At the r²SCAN level, LaCo$_2$Si$_2$ in #129 shows a states at the Fermi level per eV per atom of its element (La 5d) of 0.64, a states at the Fermi level per eV per atom of its element (La 4f) of 0.091, a states at the Fermi level per eV per atom of its element (Co 3d) of 0.86 and a states at the Fermi level per eV per atom of its element (Si 3p) of 0.34.